With r²SCAN+rVV10, we obtain for C14H4N4F6 in P-1 a distance to the next valence band of 0.41 eV.
With r²SCAN+rVV10, we obtain for CsKSnSe2S in C2/m a distance to the next valence band of 0.05 eV.